r2SCAN run on Sr2Pd in Pnma finished: wavelength (dip in reflectance) = 450 nm, reflectance (dip in reflectance) = 37 %
r2SCAN run on Co2MoGa in P4/mmm finished: wavelength (dip in reflectance) = 550 nm, reflectance (dip in reflectance) = 51 %
r2SCAN run on LuNiAl in P-62m finished: wavelength (dip in reflectance) = 670 nm, reflectance (dip in reflectance) = 48 %
r2SCAN run on Y3Ni2Ge4 in C2/m finished: wavelength (dip in reflectance) = 510 nm, reflectance (dip in reflectance) = 36 %
r2SCAN run on ZrPd2Bi in P4/mmm finished: wavelength (dip in reflectance) = 520 nm, reflectance (dip in reflectance) = 48 %
r2SCAN run on CaLa4Zn5 in P4/mmm finished: wavelength (dip in reflectance) = 630 nm, reflectance (dip in reflectance) = 60 %
r2SCAN run on Sr2MgSn in Fm-3m finished: wavelength (dip in reflectance) = 690 nm, reflectance (dip in reflectance) = 50 %
r2SCAN run on Fe2NiIr in Cmmm finished: wavelength (dip in reflectance) = 690 nm, reflectance (dip in reflectance) = 63 %
r2SCAN run on SrMgAg2Ge in Imm2 finished: wavelength (dip in reflectance) = 600 nm, reflectance (dip in reflectance) = 49 %
r2SCAN run on MgFe2NiC in P4/mmm finished: wavelength (dip in reflectance) = 500 nm, reflectance (dip in reflectance) = 37 %
r2SCAN+U run on AgNi2AuO4 in P-6m2 finished: wavelength (dip in reflectance) = 520 nm, reflectance (dip in reflectance) = 15 %
r2SCAN run on YSc2Rh3 in P4/mmm finished: wavelength (dip in reflectance) = 420 nm, reflectance (dip in reflectance) = 30 %
r2SCAN run on Zr2VAg in P4/mmm finished: wavelength (dip in reflectance) = 500 nm, reflectance (dip in reflectance) = 49 %
r2SCAN run on La2Pd4GaSn in P-3m1 finished: wavelength (dip in reflectance) = 540 nm, reflectance (dip in reflectance) = 33 %
r2SCAN run on KCo2S2 in I4/mmm finished: wavelength (dip in reflectance) = 670 nm, reflectance (dip in reflectance) = 21 %
r2SCAN run on Zr3Rh2Ga4 in P-6 finished: wavelength (dip in reflectance) = 390 nm, reflectance (dip in reflectance) = 47 %